Simulation summary

[r²SCAN] trigonal Sr3TiAl2O9 (P-3m1, No. 164), +1% (0001) biaxial strain (remark: without LO-TO splitting): top zone-centre optical mode = 742 cm⁻¹
[EV93] B4NAs2Sb (I-42m), at 0.5 GPa: theoretical band gap = 1.4 eV